{"formula": "Al2MgPt9", "sg": "P4/mmm", "xc": "HSE12s", "density of states within about 0.4 eV of the Fermi energy [states/eV per atom]": 0.529}